First-principles data

PBEsol+DMFT run on palladium monogermanide (PdGe) in P213, cubic finished: long-time d-shell moment in the paramagnet (maximum over sites) = 0.016 μB, maximum instantaneous local moment of a d shell = 0.758 μB, mass enhancement factor = 1.016
DD-PBE0 run on hafnium trisulfide (HfS3) in P21/m, monoclinic, -3% uniaxial strain along [010] finished: theoretical E_g = 1.52 eV; vs measured: unstrained HfS3 (ZrSe3 type, P21/m): optical gap = 2.8 eV (optical absorption)